DFT-r2SCAN run on YTi5N4 (No. 12) finished: B0 = 191 GPa